Simulation summary

triclinic C13H28N2O13 [P1] | r2SCAN+rVV10 | energy above the convex hull 182 meV atom⁻¹ | cohesive energy of the solid 4.38 eV per atom | crystallographic density Dx 1.61 g/cm3
ZrPdIn2 [Cmcm] | r²SCAN | average interband ε₂ between 800 and 2500 nm 28
tetragonal LiCuTe [P4/nmm] | r²SCAN | average volume per atom 19.1 Å³/atom
cubic Rb3Bi | r2SCAN+rVV10 | distance between the nearest rubidium and bismuth atoms 3.85 Å | dNN(Rb–Rb) 3.85 Å
trigonal K3FeNp2O9 [P-3m1] | r²SCAN | distance between the nearest neptunium and oxygen atoms 2.02 Å | distance between the nearest iron and oxygen atoms 2.03 Å | distance between the nearest potassium and oxygen atoms 2.87 Å
orthorhombic Nb3Ru3Pd2 [Pmmm] | r²SCAN | distance between the nearest niobium and ruthenium atoms 2.66 Å | distance between the nearest ruthenium and palladium atoms 2.76 Å
orthorhombic RbLuHgS3 [Cmcm] | HSE06 | theoretical electronic band gap 2.95 eV
Mn2TiSnO6 [R3] | r2SCAN+U | energy above the convex hull 39 meV atom⁻¹ | crystallographic density Dx 5.50 g/cm3 | energy of formation including the spin-orbit interaction -2.369 eV per atom
orthorhombic Ba3Rh2Sn2 [Pbcm] | r²SCAN | per-atom electron population of the occupied Ba(5p) states 6.0 | mean energy of the filled barium 5p states measured from the Fermi level -13.68 eV | per-atom electron population of the occupied Rh(4d) states 8.7 | mean energy of the filled rhodium 4d states measured from the Fermi level -1.70 eV | per-atom electron population of the occupied Sn(5s) states 1.6 | mean energy of the filled tin 5s states measured from the Fermi level -7.09 eV
orthorhombic Ba2FeWO6 [Immm] | r2SCAN+U | average volume of barium atoms by Bader partitioning 21.3 Å^3 | average volume of iron atoms by Bader partitioning 9.3 Å^3 | average volume of tungsten atoms by Bader partitioning 8.4 Å^3 | average volume of oxygen atoms by Bader partitioning 12.6 Å^3
orthorhombic PtU2S4 [Fdd2] | r²SCAN | per-atom electron population of the occupied Pt(5d) states 8.8 | occupied Pt 5d band centre relative to the VBM -2.75 eV | per-atom electron population of the occupied U(6d) states 2.4 | per-atom electron population of the occupied U(5f) states 2.9 | occupied U 5f band centre relative to the VBM -0.98 eV | per-atom electron population of the occupied S(3p) states 4.4
trigonal CaRhAsO6 [P-31c] | r²SCAN | DOS at the Fermi level 0.16 per eV per atom
tetragonal ScCu2Sn2 [I4/mmm] | r²SCAN | wavelength of the dip in R(λ) 440 nm | reflectance R(λ_dip) 48 %
monoclinic PtAuBi4 [P2_1/c] | r2SCAN+rVV10 | distance between the nearest platinum and bismuth atoms 2.77 Å | distance between the nearest gold and bismuth atoms 2.85 Å
orthorhombic WFe14Si [Cmmm] | r²SCAN | plasma energy 3.46 eV | square root of the mean-square Fermi velocity 3.02 ×10⁵ m/s | resistivity–mean free path product (ρλ) 14.5 ×10⁻¹⁶ Ω m² | smallest principal plasma frequency 2.58 eV | highest plasma frequency ωp in any direction 3.93 eV | figure of merit ρλ along the optimal transport axis 12.0 ×10⁻¹⁶ Ω m²
Pb2VOF6 [C2/c] | r2SCAN+U | absolute difference between majority- and minority-spin VBM energies 1.63 eV | energy of the other spin channel's band edge above the conduction band minimum 0.73 eV
monoclinic ZrAg5 [C2/m] | r²SCAN | unscreened Drude ħω_p 5.03 eV | smallest eigenvalue of the unscreened plasma frequency tensor 3.92 eV | lowest plasmon energy 9.37 eV | plasmonic quality factor −ε1/ε2 at 633 nm 0.47 | solar absorptivity of the opaque material 35 % | VLT (10 nm film) 28 %
triclinic C5H4LiNO3S [P-1] | r2SCAN+rVV10 | energy above the convex hull 225 meV atom⁻¹ | cohesive energy of the solid 4.96 eV per atom | crystallographic density Dx 1.74 g/cm3
monoclinic Y6As2P3Te [C2/m] | r²SCAN | spectral reflectance R(λ) at 450 nm 35 % | spectral reflectance R(λ) at 550 nm 35 % | spectral reflectance R(λ) at 633 nm 34 % | spectral reflectance R(λ) at 650 nm 34 %
orthorhombic PdPt5Sb2 [Pbam] | r²SCAN | palladium 4d density of states at the Fermi energy per eV per palladium atom 0.40 | platinum 5d density of states at the Fermi energy per eV per platinum atom 0.41 | antimony 5s density of states at the Fermi energy per eV per antimony atom 0.061 | antimony 5p density of states at the Fermi energy per eV per antimony atom 0.38
monoclinic W2OF8 [P2/c] | r2SCAN+U+rVV10 | energy above the convex hull 55 meV atom⁻¹ | crystallographic density Dx 5.94 g/cm3
cubic Y3Ru4Ga4 [I-43m] | r²SCAN | ΔHf -0.49 eV per atom
tetragonal Sc4RhZn3 [P4/mmm] | r²SCAN | plasma energy 4.62 eV | square root of the mean-square Fermi velocity 4.71 ×10⁵ m/s | resistivity–mean free path product (ρλ) 11.6 ×10⁻¹⁶ Ω m² | smallest principal plasma frequency 4.16 eV | highest plasma frequency ωp in any direction 4.84 eV | figure of merit ρλ along the optimal transport axis 10.8 ×10⁻¹⁶ Ω m²
cubic HfCoIrZn [F-43m] | r²SCAN | largest spin magnetic moment in an atom-centered sphere 1.23 Bohr magnetons
monoclinic BeP2 [P2_1/c] | r2SCAN shifted to the HSE06 gap | long-wavelength limit of the optical refractive index n∞ 2.89 | clamped-ion dielectric permittivity ε(∞) 8.35 | index of refraction n for 589 nm light 3.17 | birefringence Δn at long wavelengths 0.086 | 589 nm birefringence 0.222 | photon energy hν at the 1 per micron onset of direct absorption 2.04 eV
Mg2SeS [P-4m2] | r²SCAN | modulus of rigidity (G) 19.4 GPa | Young's modulus (Y) 51.9 GPa | Poisson's ratio 0.34 | crystallographic density Dx 2.71 g/cm3 | inverse volume compressibility 54.4 GPa | elastic anisotropy (universal index) 1.3
EuCmV2O8 [I-4m2] | r²SCAN | electron effective mass along the c axis 25 m0
rhombohedral LaMg3As3 [R-3] | r2SCAN+rVV10 | elastic tensor component C15 -6.0 GPa
SrYAuS3 [Cmcm] | HSE06 | theoretical minimum direct band gap 2.57 eV | theoretical band gap in the presence of spin-orbit coupling 2.53 eV | theoretical minimum vertical band gap in the presence of SOC 2.53 eV
orthorhombic CrSnO(BO3) [Pnma] | r2SCAN+U | elastic tensor component C11 109 GPa | elastic tensor component C12 60.0 GPa | elastic tensor component C13 76.3 GPa | elastic tensor component C22 226 GPa | elastic tensor component C23 82.2 GPa | elastic tensor component C33 136 GPa
cubic Ba2MgIrO6 [Fm-3m] | r²SCAN | net magnetization 0.00 Bohr magnetons per atom
trigonal RbYVCl6 [P-31c] | r2SCAN+U+rVV10 | Weiss constant θ 0.96 K